Relaxed structures from a DFT study of Pt on Hf's site in HfZrO4 (P-1)

They can include metastable forms and reference structures, such as a clean host or a free molecule. Learned potentials proposed many of the starting structures, and made any amorphous part.

A periodic cell (Hf23O96PtZr24, charge +1, atomic moments summing to 0.9 μB), relaxed in r2SCAN:
144
Lattice="4.2063 -10.4216 -5.2528 -4.2767 -10.3946 5.2606 -6.9153 -0.0147 -10.4522" pbc="T T T"
Zr -3.594 -10.631 -14.133
O -2.669 -9.279 -12.753
O -4.394 -11.379 -12.281
O -4.277 -6.109 -12.266
Zr -0.989 -10.18 -11.958
Hf -3.165 -12.817 -11.559
Hf -3.146 -7.675 -11.564
O -4.863 -13.918 -11.253
O -4.896 -8.695 -11.253
O -6.644 -16.927 -10.576
O -6.73 -11.727 -10.57
O -1.609 -11.689 -10.579
O -6.702 -6.497 -10.572
O -6.705 -1.266 -10.567
O -2.031 -9.129 -10.286
O -3.914 -17.31 -9.699
O -3.919 -12.17 -9.654
O -3.896 -6.966 -9.657
Pt -5.544 -18.334 -9.62
Hf -5.636 -13.252 -9.374
Hf -5.61 -8.043 -9.383
Hf -0.472 -8.025 -9.375
Hf -5.603 -2.825 -9.375
Zr -2.704 -5.446 -8.968
Zr -7.855 -15.887 -8.911
Zr -2.688 -15.783 -8.913
Zr -7.853 -10.658 -8.943
Zr -2.719 -10.65 -8.933
Zr -7.819 -5.434 -8.945
O -4.457 -14.763 -8.661
O -4.448 -9.555 -8.657
O 0.696 -9.533 -8.672
O -4.419 -4.317 -8.669
O -6.29 -17.159 -8.006
O -6.273 -11.796 -7.95
O -1.131 -11.781 -7.964
O -6.221 -6.564 -7.962
O -1.121 -6.565 -7.981
O -6.226 -1.39 -7.951
O -6.756 -14.309 -7.721
O -1.637 -14.267 -7.734
O -6.746 -9.066 -7.729
O -1.612 -9.064 -7.712
O -6.733 -3.868 -7.719
O 1.689 -11.309 -7.065
O -3.447 -16.504 -7.043
O -8.578 -11.306 -7.026
O -3.439 -11.299 -7.017
O -8.543 -6.112 -7.025
O -3.417 -6.078 -7.033
Zr -0.035 -10.201 -6.757
Zr -5.175 -15.422 -6.741
Zr -5.157 -10.199 -6.745
Zr -5.129 -4.964 -6.748
Hf -7.291 -7.575 -6.366
Hf -2.287 -18.011 -6.314
Hf -7.396 -12.817 -6.312
Hf -2.269 -12.81 -6.307
Hf -2.252 -7.598 -6.321
O -4.009 -19.087 -6.033
O -9.114 -13.877 -6.014
O -3.992 -13.901 -6.033
O -9.035 -8.71 -6.038
O -3.983 -8.667 -6.033
O 1.183 -8.698 -6.045
O -3.956 -3.441 -6.049
O -5.857 -16.896 -5.351
O -0.68 -6.487 -5.36
O -0.708 -16.897 -5.346
O -5.843 -11.68 -5.331
O -0.704 -11.694 -5.35
O -5.822 -6.465 -5.328
O -6.316 -14.33 -5.105
O -1.174 -14.337 -5.125
O -6.304 -9.108 -5.104
O -1.152 -9.131 -5.115
O -6.257 -3.907 -5.101
O -1.158 -3.922 -5.134
O 2.139 -6.942 -4.477
O -3.002 -1.703 -4.464
O -3.037 -17.343 -4.43
O -3.032 -12.151 -4.425
O -8.186 -12.092 -4.434
O 2.109 -12.142 -4.448
O -3.003 -6.941 -4.424
Hf 0.399 -13.213 -4.157
Hf 0.41 -8.027 -4.151
Hf -4.744 -13.233 -4.133
Hf -4.715 -8.011 -4.125
Hf -4.69 -2.8 -4.137
Zr -1.838 -15.832 -3.715
Zr -6.955 -10.622 -3.723
Zr -1.831 -10.633 -3.711
Zr -1.802 -5.423 -3.717
O 1.579 -14.735 -3.452
O -8.812 -9.375 -3.463
O -3.572 -14.734 -3.426
O -3.563 -9.529 -3.427
O 1.577 -9.527 -3.433
O -3.534 -4.317 -3.432
O -0.26 -16.976 -2.73
O -0.259 -11.767 -2.74
O -5.396 -11.743 -2.741
O -5.343 -6.552 -2.714
O -0.212 -6.566 -2.743
O -0.757 -19.476 -2.464
O -0.734 -14.256 -2.511
O -5.881 -14.234 -2.487
O -0.737 -9.056 -2.503
O -5.88 -9.042 -2.492
O -0.699 -3.852 -2.506
O -7.721 -11.245 -1.853
O -2.568 -16.488 -1.797
O -2.559 -11.288 -1.792
O -2.519 -6.075 -1.795
Zr 0.865 -15.374 -1.561
Zr -4.307 -15.378 -1.51
Zr -4.276 -10.176 -1.506
Zr 0.841 -10.202 -1.529
Zr -4.243 -4.983 -1.501
Zr 0.889 -4.99 -1.538
Hf -1.418 -17.996 -1.094
Hf -6.525 -12.755 -1.093
Hf -1.386 -12.806 -1.092
Hf -1.358 -7.595 -1.091
Hf -1.35 -2.385 -1.083
O -3.1 -13.877 -0.796
O -3.082 -8.662 -0.796
O -3.059 -3.461 -0.799
O -4.947 -11.677 -0.11
O -0.285 -14.376 0.102
O -5.398 -9.116 0.144
O -0.286 -9.14 0.115
O -0.242 -3.917 0.107
O -0.239 -19.456 0.197
O -2.138 -12.151 0.808
O -2.107 -6.938 0.812
Hf -3.853 -13.23 1.098
Hf -3.823 -8.011 1.107
Zr -6.066 -10.616 1.543
O -2.667 -14.739 1.81
O -2.658 -9.525 1.823
O -4.477 -11.757 2.518
Zr -3.394 -10.22 3.722

A periodic cell (Hf11O48PtZr12, charge +2), relaxed in r2SCAN with forces of up to 0.44 eV/Å left:
72
Lattice="-6.0065 5.1987 -5.2178 -6.0416 -5.2094 -5.2139 -3.3502 0.0228 10.493" pbc="T T T"
O -8.538 -0.834 -7.018
Zr -10.237 0.228 -6.721
Hf -7.326 -2.345 -6.298
Hf -7.348 2.79 -6.326
O -9.073 1.735 -6.019
O -10.903 -1.237 -5.309
O -6.238 -3.926 -5.084
O -11.397 1.306 -5.056
O -6.27 1.26 -5.118
O -8.096 -1.694 -4.428
O -8.107 3.459 -4.413
Hf -9.822 -2.761 -4.076
Hf -9.831 2.411 -4.134
Zr -12.052 -0.211 -3.663
Zr -6.997 -0.16 -3.706
O -8.652 0.877 -3.438
O -5.436 -2.462 -2.73
O -10.429 -1.325 -2.668
O -5.343 3.841 -2.723
O -5.788 1.289 -2.461
O -10.905 1.376 -2.472
O -6.032 -3.834 -2.335
O -2.518 -0.875 -1.78
O -7.498 -0.818 -1.778
O -7.579 4.412 -1.758
O -12.749 -0.848 -1.734
Zr -14.514 0.165 -1.494
Zr -9.356 0.231 -1.464
Zr -4.137 0.33 -1.422
Hf -6.443 2.835 -1.058
Hf -6.588 -2.376 -0.845
O -8.17 1.774 -0.806
O -3.003 1.8 -0.787
O -8.284 -3.402 -0.716
O -4.93 -1.218 -0.135
O -10.02 -1.248 -0.042
O -10.486 1.294 0.122
O -5.325 1.352 0.162
O -7.181 3.468 0.835
O -12.331 -1.766 0.9
O -7.248 -1.727 0.961
Hf -8.919 2.415 1.109
Hf -9.011 -2.815 1.202
Zr -11.178 -0.172 1.538
Zr -0.933 -0.248 1.49
Zr -6.009 -0.147 1.563
O -13.011 0.852 1.737
O -7.809 -4.357 1.811
O -7.75 0.902 1.824
O -2.635 0.897 1.796
O -4.417 -1.322 2.498
O -9.555 3.868 2.536
O -9.591 -1.325 2.587
O -10.064 1.377 2.747
O -10.111 -3.834 2.807
O -4.921 1.396 2.771
O -6.679 -0.784 3.504
Zr -8.436 0.26 3.738
Zr -3.344 0.254 3.74
Hf -5.492 -2.339 4.115
Hf -5.553 2.833 4.201
O -7.271 -3.393 4.251
O -7.299 1.799 4.458
O -3.983 -1.249 5.133
O -9.142 3.923 5.148
O -9.04 -1.265 5.212
O -4.515 1.293 5.401
Pt -7.95 -2.839 6.001
O -6.24 -1.81 6.073
Hf -8.031 2.407 6.357
Zr -5.158 -0.214 6.78
O -6.924 0.815 7.067

A periodic cell (Hf11O48PtZr12, charge -4), relaxed in r2SCAN with forces of up to 0.16 eV/Å left:
72
Lattice="-6.0065 5.1987 -5.2178 -6.0416 -5.2094 -5.2139 -3.3502 0.0228 10.493" pbc="T T T"
O -8.537 -0.928 -6.963
Zr -10.258 0.26 -6.793
Hf -7.387 -2.47 -6.274
Hf -7.331 2.81 -6.284
O -9.055 1.753 -6
O -10.964 -1.265 -5.305
O -6.464 -4.038 -5.238
O -6.264 1.305 -5.062
O -11.372 1.31 -5.027
O -8.057 3.461 -4.378
O -8.163 -1.774 -4.35
Hf -9.861 -2.824 -4.104
Hf -9.791 2.399 -4.08
Zr -12.073 -0.217 -3.672
Zr -6.936 -0.263 -3.644
O -8.634 0.876 -3.383
O -10.49 -1.36 -2.7
O -5.325 3.821 -2.705
O -5.493 -1.245 -2.478
O -5.849 1.37 -2.476
O -10.937 1.349 -2.449
O -6.002 -3.978 -2.319
O -12.808 -0.961 -1.803
O -7.772 -0.951 -1.763
O -7.659 4.296 -1.779
O -2.49 -0.818 -1.709
Zr -9.395 0.208 -1.47
Zr -4.277 0.206 -1.484
Zr -14.525 0.239 -1.434
Hf -6.481 -2.428 -1.063
Hf -6.476 2.837 -1.07
O -8.251 -3.465 -0.793
O -8.168 1.722 -0.773
O -3.119 1.776 -0.764
O -10.06 -1.324 -0.089
O -4.873 -1.293 -0.028
O -5.4 1.269 0.125
O -10.423 1.197 0.156
O -12.356 -1.76 0.834
O -7.255 -1.748 0.809
O -7.216 3.446 0.834
Hf -8.986 -2.83 1.105
Hf -8.964 2.387 1.14
Zr -6.023 -0.255 1.517
Zr -0.83 -0.13 1.512
Zr -11.23 -0.213 1.612
O -7.821 -4.372 1.754
O -7.751 0.887 1.826
O -2.662 0.854 1.789
O -12.922 0.705 1.878
O -9.561 -1.387 2.54
O -4.416 -1.356 2.526
O -9.533 3.846 2.579
O -10.089 -3.843 2.725
O -4.958 1.354 2.742
O -10.035 1.338 2.821
O -6.713 -0.913 3.321
Zr -3.363 0.197 3.721
Zr -8.428 0.179 3.774
Hf -5.582 2.814 4.169
O -7.186 -3.647 4.269
Hf -5.658 -2.425 4.297
O -7.279 1.717 4.482
O -3.925 -1.253 5.122
O -9.371 -1.164 5.119
O -9.076 3.918 5.183
O -4.517 1.257 5.356
Pt -7.552 -1.528 5.956
O -5.755 -2.144 6.424
Hf -8.054 2.397 6.382
Zr -5.173 -0.222 6.815
O -6.793 1.049 7.213

A periodic cell (Hf11O48PtZr12, charge +2), relaxed in HSE06:
72
Lattice="-6.0065 5.1987 -5.2178 -6.0416 -5.2094 -5.2139 -3.3502 0.0228 10.493" pbc="T T T"
O -8.571 -0.874 -7.059
Zr -10.253 0.203 -6.731
Hf -7.394 -2.385 -6.316
Hf -7.365 2.764 -6.316
O -9.072 1.687 -5.991
O -10.926 -1.283 -5.317
O -6.236 -3.903 -5.064
O -6.247 1.205 -5.115
O -11.418 1.253 -5.137
O -8.122 -1.704 -4.45
O -8.117 3.447 -4.417
Hf -9.833 -2.815 -4.1
Hf -9.83 2.366 -4.122
Zr -12.06 -0.232 -3.675
Zr -6.934 -0.232 -3.686
O -8.642 0.87 -3.386
O -5.307 -1.439 -2.749
O -10.484 -1.346 -2.692
O -5.35 3.852 -2.724
O -5.78 -3.781 -2.649
O -10.964 1.344 -2.465
O -5.797 1.31 -2.476
O -12.798 -0.888 -1.772
O -7.62 -0.87 -1.793
O -2.52 -0.906 -1.818
O -7.631 4.334 -1.792
Zr -14.519 0.147 -1.485
Zr -9.362 0.219 -1.493
Zr -4.212 0.216 -1.495
Hf -6.451 2.802 -1.062
Hf -6.488 -2.371 -1.035
O -8.177 -3.491 -0.751
O -8.186 1.731 -0.763
O -3.019 1.697 -0.776
O -10.032 -1.257 -0.065
O -4.907 -1.269 -0.102
O -10.503 1.276 0.146
O -5.351 1.277 0.148
O -12.369 -1.698 0.845
O -7.226 -1.698 0.82
O -7.229 3.508 0.813
Hf -8.933 -2.803 1.143
Hf -8.919 2.381 1.129
Zr -0.947 -0.277 1.525
Zr -11.162 -0.198 1.538
Zr -6.011 -0.214 1.556
O -2.606 0.89 1.843
O -7.732 -4.266 1.923
O -7.721 0.896 1.873
O -12.907 0.973 1.871
O -4.45 -1.354 2.53
O -9.564 3.865 2.535
O -9.607 -1.343 2.56
O -10.093 -3.885 2.806
O -10.046 1.343 2.762
O -4.914 1.343 2.776
O -6.778 -0.929 3.459
Zr -8.444 0.226 3.738
Zr -3.351 0.232 3.739
Hf -5.559 -2.401 4.157
Hf -5.559 2.823 4.181
O -7.277 1.725 4.48
O -7.33 -3.519 4.628
O -9.075 -1.357 5.222
O -4.125 -1.268 5.17
O -9.168 3.93 5.153
O -4.453 1.29 5.397
O -6.477 -1.769 6.107
Pt -8.08 -2.807 6.305
Hf -8.034 2.394 6.358
Zr -5.148 -0.173 6.82
O -6.837 0.909 7.099

A periodic cell (Hf11O48PtZr12, charge +1, net moment 1 μB), relaxed in HSE06 with forces of up to 0.31 eV/Å left:
72
Lattice="-6.0065 5.1987 -5.2178 -6.0416 -5.2094 -5.2139 -3.3502 0.0228 10.493" pbc="T T T"
O -8.599 -0.857 -7.116
Zr -10.344 0.201 -6.646
Hf -7.418 -2.372 -6.325
Hf -7.368 2.796 -6.292
O -9.086 1.694 -6.021
O -10.952 -1.285 -5.297
O -6.241 1.221 -5.106
O -6.225 -3.858 -5.003
O -11.365 1.265 -4.994
O -8.14 -1.683 -4.486
O -8.097 3.473 -4.425
Hf -9.838 -2.833 -4.1
Hf -9.783 2.374 -4.096
Zr -6.905 -0.276 -3.675
Zr -12.065 -0.234 -3.641
O -8.606 0.871 -3.374
O -5.367 -1.555 -2.795
O -10.479 -1.361 -2.686
O -5.332 3.796 -2.702
O -5.808 1.269 -2.47
O -10.914 1.336 -2.427
O -5.984 -4.105 -2.235
O -12.8 -0.89 -1.763
O -7.633 -0.932 -1.81
O -2.525 -0.9 -1.82
O -7.713 4.225 -1.813
Zr -14.519 0.179 -1.452
Zr -9.338 0.204 -1.494
Zr -4.223 0.191 -1.502
Hf -6.468 -2.463 -1.073
Hf -6.473 2.786 -1.064
O -3.038 1.7 -0.785
O -8.219 -3.501 -0.727
O -8.173 1.684 -0.735
O -10.035 -1.257 -0.06
O -4.913 -1.285 -0.129
O -5.348 1.268 0.148
O -10.507 1.288 0.172
O -7.231 -1.722 0.818
O -12.399 -1.635 0.83
O -7.219 3.492 0.818
Hf -8.924 -2.82 1.144
Hf -8.929 2.395 1.136
Zr -11.121 -0.222 1.536
Zr -6.032 -0.235 1.525
Zr -0.88 -0.209 1.582
O -2.599 0.906 1.847
O -13.04 1.138 1.793
O -7.756 -4.306 1.899
O -7.734 0.901 1.859
O -9.616 -1.33 2.533
O -4.459 -1.347 2.505
O -9.558 3.872 2.553
O -10.083 -3.864 2.827
O -4.921 1.343 2.769
O -10.071 1.357 2.764
O -6.768 -0.899 3.418
Zr -3.34 0.23 3.727
Zr -8.437 0.253 3.723
Hf -5.517 -2.359 4.137
Hf -5.555 2.824 4.176
O -7.267 -3.489 4.475
O -7.274 1.741 4.48
O -9.052 -1.296 5.131
O -4.028 -1.253 5.149
O -9.149 3.958 5.172
O -4.484 1.306 5.406
O -6.333 -1.641 6.024
Pt -7.981 -2.68 6.103
Hf -8.043 2.386 6.368
Zr -5.129 -0.172 6.81
O -6.835 0.924 7.104

A periodic cell (Hf11O48PtZr12), relaxed in HSE06 with forces of up to 0.27 eV/Å left:
72
Lattice="-6.0065 5.1987 -5.2178 -6.0416 -5.2094 -5.2139 -3.3502 0.0228 10.493" pbc="T T T"
O -8.582 -0.857 -7.073
Zr -10.305 0.261 -6.723
Hf -7.392 -2.368 -6.32
Hf -7.352 2.809 -6.289
O -9.063 1.722 -5.992
O -10.938 -1.261 -5.317
O -6.248 1.236 -5.105
O -6.229 -3.861 -5.027
O -11.357 1.288 -5.008
O -8.121 -1.7 -4.459
O -8.078 3.485 -4.408
Hf -9.836 -2.814 -4.117
Hf -9.771 2.379 -4.095
Zr -6.891 -0.275 -3.673
Zr -12.05 -0.214 -3.661
O -8.598 0.867 -3.372
O -5.345 -1.534 -2.784
O -10.472 -1.345 -2.698
O -5.335 3.803 -2.715
O -5.802 1.282 -2.473
O -10.911 1.348 -2.43
O -5.999 -4.07 -2.256
O -12.787 -0.867 -1.761
O -7.626 -0.907 -1.795
O -2.506 -0.874 -1.802
O -7.697 4.255 -1.805
Zr -14.51 0.203 -1.451
Zr -9.338 0.212 -1.478
Zr -4.225 0.192 -1.504
Hf -6.462 -2.447 -1.071
Hf -6.452 2.81 -1.071
O -3.043 1.72 -0.808
O -8.226 -3.467 -0.737
O -8.161 1.705 -0.747
O -4.903 -1.272 -0.116
O -10.051 -1.244 -0.07
O -5.346 1.273 0.142
O -10.487 1.297 0.159
O -12.373 -1.703 0.847
O -7.226 -1.716 0.831
O -7.201 3.497 0.824
Hf -8.948 -2.786 1.143
Hf -8.92 2.402 1.129
Zr -11.229 -0.157 1.548
Zr -6.023 -0.225 1.528
Zr -0.861 -0.189 1.568
O -7.724 0.901 1.848
O -2.606 0.903 1.831
O -12.975 1.008 1.822
O -7.759 -4.297 1.882
O -9.622 -1.311 2.536
O -4.45 -1.335 2.512
O -9.548 3.887 2.548
O -10.074 -3.845 2.812
O -10.049 1.375 2.767
O -4.919 1.353 2.762
O -6.76 -0.882 3.441
Zr -3.329 0.242 3.727
Zr -8.46 0.255 3.719
Hf -5.511 -2.352 4.147
Hf -5.556 2.831 4.174
O -7.255 -3.483 4.462
O -7.287 1.751 4.46
O -9.063 -1.266 5.14
O -3.999 -1.244 5.142
O -9.129 3.965 5.165
O -4.486 1.299 5.398
Pt -7.968 -2.685 6.093
O -6.267 -1.71 6.068
Hf -8.041 2.388 6.363
Zr -5.124 -0.182 6.801
O -6.859 0.876 7.076

A periodic cell (Hf11O48PtZr12, charge -1, net moment 1 μB), relaxed in HSE06 with forces of up to 0.24 eV/Å left:
72
Lattice="-6.0065 5.1987 -5.2178 -6.0416 -5.2094 -5.2139 -3.3502 0.0228 10.493" pbc="T T T"
O -8.566 -0.915 -7.032
Zr -10.262 0.243 -6.739
Hf -7.378 -2.38 -6.302
Hf -7.34 2.828 -6.281
O -9.046 1.726 -5.983
O -10.943 -1.272 -5.316
O -6.253 1.325 -5.078
O -6.252 -3.858 -5.047
O -11.352 1.291 -5.009
O -8.149 -1.726 -4.416
O -8.083 3.507 -4.41
Hf -9.847 -2.825 -4.115
Hf -9.777 2.387 -4.094
Zr -6.907 -0.261 -3.696
Zr -12.047 -0.215 -3.665
O -8.607 0.878 -3.376
O -5.361 -1.477 -2.779
O -10.481 -1.346 -2.705
O -5.336 3.8 -2.713
O -5.807 1.292 -2.47
O -10.916 1.349 -2.43
O -5.98 -4.06 -2.263
O -12.787 -0.871 -1.763
O -7.642 -0.905 -1.794
O -2.508 -0.87 -1.801
O -7.691 4.262 -1.803
Zr -9.347 0.213 -1.48
Zr -4.239 0.187 -1.517
Zr -14.501 0.23 -1.443
Hf -6.453 -2.437 -1.09
Hf -6.451 2.814 -1.077
O -8.164 1.711 -0.755
O -3.06 1.704 -0.793
O -8.215 -3.471 -0.749
O -10.037 -1.265 -0.098
O -4.9 -1.276 -0.114
O -5.37 1.26 0.142
O -10.477 1.286 0.164
O -12.343 -1.743 0.842
O -7.22 -1.723 0.821
O -7.203 3.493 0.824
Hf -8.947 -2.792 1.136
Hf -8.925 2.401 1.129
Zr -6.035 -0.23 1.539
Zr -11.214 -0.188 1.575
Zr -0.843 -0.169 1.562
O -7.733 0.895 1.828
O -2.607 0.895 1.832
O -7.755 -4.301 1.867
O -12.899 0.834 1.892
O -9.597 -1.33 2.511
O -4.459 -1.337 2.516
O -9.542 3.884 2.554
O -10.066 -3.847 2.805
O -4.924 1.348 2.76
O -10.049 1.378 2.781
O -6.774 -0.882 3.452
Zr -3.328 0.239 3.721
Zr -8.485 0.269 3.725
Hf -5.525 -2.355 4.16
Hf -5.559 2.828 4.165
O -7.235 -3.498 4.46
O -7.29 1.752 4.456
O -3.974 -1.249 5.136
O -9.271 -1.104 5.064
O -9.111 3.993 5.172
O -4.477 1.287 5.388
Pt -7.955 -2.652 6.1
O -6.225 -1.707 6.076
Hf -8.031 2.396 6.372
Zr -5.113 -0.186 6.806
O -6.858 0.873 7.07

A periodic cell (Hf11O48PtZr12, charge -2), relaxed in HSE06:
72
Lattice="-6.0065 5.1987 -5.2178 -6.0416 -5.2094 -5.2139 -3.3502 0.0228 10.493" pbc="T T T"
O -8.522 -0.909 -7.024
Zr -10.191 0.209 -6.742
Hf -7.296 -2.418 -6.261
Hf -7.321 2.834 -6.276
O -8.975 1.664 -5.939
O -6.49 -4.068 -5.256
O -10.934 -1.243 -5.318
O -11.352 1.297 -5.069
O -6.239 1.339 -5.067
O -8.131 -1.731 -4.381
O -8.073 3.503 -4.393
Hf -9.833 -2.811 -4.116
Hf -9.798 2.399 -4.096
Zr -12.057 -0.204 -3.667
Zr -6.92 -0.221 -3.731
O -8.621 0.902 -3.366
Pt -4.391 -2.785 -3.33
O -10.472 -1.34 -2.708
O -5.406 -1.193 -2.661
O -5.322 3.876 -2.71
O -10.935 1.356 -2.458
O -5.801 1.392 -2.468
O -5.873 -3.852 -2.441
O -12.77 -0.874 -1.764
O -7.677 -0.871 -1.771
O -2.483 -0.825 -1.751
O -7.629 4.356 -1.772
Zr -9.365 0.237 -1.49
Zr -4.224 0.255 -1.492
Zr -14.508 0.275 -1.444
Hf -6.456 2.85 -1.074
Hf -6.469 -2.351 -1.044
O -8.195 -3.451 -0.796
O -8.185 1.759 -0.779
O -3.099 1.804 -0.818
O -10.022 -1.276 -0.096
O -4.878 -1.251 -0.078
O -5.379 1.276 0.148
O -10.481 1.254 0.161
O -7.184 3.462 0.844
O -12.286 -1.797 0.868
O -7.196 -1.737 0.854
Hf -8.943 -2.83 1.109
Hf -8.931 2.403 1.124
Zr -0.852 -0.153 1.478
Zr -11.129 -0.253 1.567
Zr -6.024 -0.206 1.573
O -7.795 -4.382 1.758
O -12.892 0.682 1.76
O -7.751 0.877 1.822
O -2.636 0.877 1.81
O -9.541 -1.348 2.515
O -4.454 -1.335 2.534
O -9.561 3.857 2.553
O -10.069 -3.827 2.706
O -4.929 1.36 2.75
O -10.058 1.36 2.783
O -6.736 -0.814 3.502
Zr -3.345 0.215 3.723
Zr -8.492 0.245 3.766
O -7.319 -3.461 4.24
Hf -5.676 -2.416 4.229
Hf -5.571 2.827 4.16
O -7.293 1.759 4.459
O -9.294 -1.093 5.081
O -4.011 -1.256 5.16
O -9.066 3.936 5.178
O -4.466 1.264 5.341
O -6.243 -1.818 6.199
Hf -8.021 2.423 6.382
Zr -5.124 -0.21 6.796
O -6.863 0.863 7.067

A periodic cell (Hf11O48PtZr12, charge -3, net moment 1 μB), relaxed in HSE06 with forces of up to 0.16 eV/Å left:
72
Lattice="-6.0065 5.1987 -5.2178 -6.0416 -5.2094 -5.2139 -3.3502 0.0228 10.493" pbc="T T T"
O -8.52 -0.902 -7.018
Zr -10.214 0.252 -6.788
Hf -7.297 -2.407 -6.264
Hf -7.318 2.837 -6.272
O -8.948 1.645 -5.909
O -6.486 -4.06 -5.258
O -10.944 -1.23 -5.319
O -11.345 1.314 -5.056
O -6.233 1.336 -5.063
O -8.133 -1.737 -4.379
O -8.072 3.494 -4.397
Hf -9.843 -2.806 -4.12
Hf -9.79 2.397 -4.09
Zr -12.045 -0.202 -3.669
Zr -6.922 -0.225 -3.713
Pt -4.379 -2.744 -3.261
O -8.605 0.906 -3.348
O -10.474 -1.344 -2.707
O -5.315 3.861 -2.714
O -5.449 -1.156 -2.596
O -10.921 1.342 -2.463
O -5.804 1.398 -2.469
O -6.078 -4.018 -2.334
O -12.766 -0.865 -1.758
O -7.721 -0.911 -1.776
O -7.68 4.286 -1.797
O -2.46 -0.806 -1.743
Zr -9.362 0.233 -1.481
Zr -4.222 0.242 -1.496
Hf -6.449 -2.385 -1.076
Hf -6.449 2.852 -1.082
O -8.221 -3.449 -0.789
O -8.162 1.73 -0.76
O -3.105 1.815 -0.823
O -10.032 -1.274 -0.089
O -4.86 -1.256 -0.067
O -5.375 1.271 0.141
O -10.482 1.266 0.164
O -7.191 -1.744 0.837
O -7.17 3.452 0.85
O -12.285 -1.806 0.868
Hf -8.94 -2.821 1.108
Hf -8.928 2.409 1.123
Zr -0.847 -0.146 1.484
Zr -11.141 -0.245 1.578
Zr -6.025 -0.211 1.561
O -7.792 -4.387 1.746
O -12.897 0.665 1.761
O -7.752 0.873 1.816
O -2.664 0.859 1.786
O -9.534 -1.336 2.518
O -4.472 -1.343 2.537
O -9.548 3.864 2.551
O -10.05 -3.803 2.71
O -4.941 1.359 2.747
O -10.056 1.369 2.785
O -6.75 -0.81 3.475
Zr -3.339 0.218 3.715
Zr -8.499 -4.911 3.777
Zr -8.497 0.246 3.76
O -7.302 -3.451 4.217
Hf -5.659 -2.389 4.216
Hf -5.572 2.825 4.155
O -7.294 1.76 4.453
O -3.917 -1.245 5.139
O -9.292 -1.091 5.088
O -9.056 3.939 5.175
O -4.478 1.271 5.344
O -6.167 -1.714 6.086
Hf -8.022 2.42 6.389
Zr -5.101 -0.203 6.783
O -6.861 0.861 7.071

A periodic cell (Hf11O48PtZr12, charge -4), relaxed in HSE06 with forces of up to 0.12 eV/Å left:
72
Lattice="-6.0065 5.1987 -5.2178 -6.0416 -5.2094 -5.2139 -3.3502 0.0228 10.493" pbc="T T T"
O -8.549 -0.909 -6.969
Zr -10.268 0.246 -6.642
Hf -7.325 -2.403 -6.277
Hf -7.341 2.832 -6.248
O -9.034 1.726 -5.89
O -6.623 -4.1 -5.289
O -10.941 -1.261 -5.273
O -11.354 1.296 -4.991
O -6.242 1.299 -5.049
O -8.123 -1.756 -4.351
O -8.056 3.498 -4.342
Hf -9.826 -2.826 -4.112
Hf -9.765 2.396 -4.036
Zr -6.859 -0.286 -3.667
Zr -12.074 -0.218 -3.654
O -8.601 0.869 -3.35
O -10.477 -1.345 -2.688
O -5.279 3.87 -2.698
O -5.421 -1.233 -2.551
O -5.813 1.389 -2.474
O -10.924 1.342 -2.409
O -5.931 -3.982 -2.293
O -12.793 -0.871 -1.789
O -2.505 -0.86 -1.77
O -7.627 4.322 -1.754
O -7.71 -0.918 -1.747
Zr -9.352 0.223 -1.462
Zr -4.247 0.193 -1.515
Hf -6.427 -2.385 -1.074
Hf -6.44 2.831 -1.073
O -8.224 -3.411 -0.796
O -8.132 1.735 -0.783
O -3.134 1.802 -0.813
O -10.039 -1.284 -0.092
O -4.859 -1.275 -0.034
O -5.38 1.25 0.143
O -10.357 1.263 0.201
Pt -13.315 1.458 0.412
O -12.317 -1.755 0.883
O -7.182 -1.754 0.882
O -7.132 3.4 0.861
Hf -8.935 -2.807 1.135
Hf -8.905 2.406 1.134
Zr -0.802 -0.116 1.519
O -7.88 -4.507 1.618
Zr -11.203 -0.189 1.604
Zr -6.019 -0.203 1.565
O -7.752 0.867 1.824
O -2.623 0.869 1.827
O -12.76 0.927 2.164
O -9.578 -1.29 2.506
O -4.446 -1.329 2.547
O -9.582 3.857 2.559
O -10.1 -3.782 2.685
O -4.918 1.374 2.744
O -10.033 1.383 2.831
O -6.684 -0.708 3.492
Zr -8.549 -4.955 3.712
O -7.566 -3.156 3.738
Zr -3.311 0.239 3.742
Zr -8.499 0.237 3.78
Hf -5.654 -2.331 4.198
Hf -5.564 2.838 4.17
O -7.303 1.784 4.461
O -3.88 -1.249 5.124
O -9.286 -1.122 5.096
O -9.101 3.904 5.178
O -4.488 1.284 5.331
O -6.192 -1.59 6
Hf -8.034 2.423 6.385
Zr -5.128 -0.2 6.765
O -6.871 0.89 7.081
